Computed values

Formula & Symmetry & System & Method & Remark & Result \\
\hline
BeB2ON2 & #36 & (100) slab & r²SCAN & - & E_surf 1.05 J m⁻² \\
Mo3MgS4 & #1 & neutral sulfur vacancy & r²SCAN & - & change in net spin moment caused by a single vacancy 0.00 Bohr magnetons \\
europium(II) metaborate & #14 & neutral boron vacancy & r²SCAN & - & change in net spin moment caused by a single vacancy -3 Bohr magnetons \\
AgMgGe22O46 & P-1 & - & r²SCAN & - & K0 216 GPa \\
W2C & P-31m & (11-21) surface & r²SCAN & - & E_surf 2.49 J m⁻² \\
CuLi2PSe4 & #82 & (001) slab & r²SCAN & may be polar & E_surf 0.85 J m⁻² \\
In2NiLi & #225 & hydrogen interstitial & r2SCAN+rVV10 & - & single-atom hydrogen binding energy in the host -0.68 eV; partial atomic volume of a single added H atom 5.3 Å^3; M_tot(host cell + one H atom) − M_tot(host cell) 0.00 Bohr magnetons \\
SnMgCaS4 & #91 & - & HSE06 & - & calculated Eg 2.65 eV \\